{"formula": "Zr-Ir-Ni-Sn compound ZrIrNiSn", "sg": "R3m, No. 160", "case": "-2.4% uniaxial strain parallel to [11-20]", "xc": "HSE06", "DOS within ~0.2 eV of E_F [states/eV per atom]": 0.478, "average electron speed at the Fermi level [10⁵ m/s]": 5.054}
{"formula": "Pd4Mg3Al", "sg": "P4/mmm", "case": "P4/mmm order with 50% unlike pairs", "xc": "r2SCAN", "DOS within ~0.4 eV of E_F [states/eV per atom]": 0.352, "ΔE relative to the Im-3m configuration [meV atom⁻¹]": -3.069}
{"formula": "Cs2MnF4 (cesium manganese fluoride)", "sg": "I4/mmm, No. 139", "xc": "PBEsol", "C44 [GPa]": 7.63, "maximum site-projected spin moment [μB]": 4.445, "Poisson's ratio from the Hill-averaged bulk and shear moduli": 0.336, "longitudinal wave velocity of the polycrystalline aggregate [km/s]": 3.383, "S-wave velocity of the polycrystalline material [km/s]": 1.682, "Debye characteristic temperature from elastic data [K]": 209.0}
{"formula": "Mg2NiAg", "sg": "Fm-3m", "xc": "r2SCAN", "bulk elastic modulus [GPa]": 82}
{"formula": "Ti-Ni compound TiNi7", "sg": "P-6m2, No. 187", "xc": "HSE06", "DOS within ~0.2 eV of E_F [states/eV per atom]": 0.362, "spin polarization near the Fermi level [%]": -34.72, "maximum site-projected spin moment [μB]": 1.013}
{"formula": "Mn2GeSe4", "sg": "I-42m, No. 121", "case": "-0.8% uniaxial strain parallel to [001]", "xc": "HSE06", "calculated VBM–CBM gap [eV]": 2.03}
{"formula": "Ba2H3Br", "sg": "P-3m1, No. 164", "xc": "GLLB-SC", "remark": "doubtful", "hole conductivity effective mass (directional harmonic mean) [m_e]": 0.584}
{"formula": "NaGaO2 (sodium gallium oxide)", "sg": "P63/mmc, No. 194", "case": "in the unit cell of CuGaO2", "xc": "rSCAN", "calculated minimum direct energy gap [eV]": 2.789}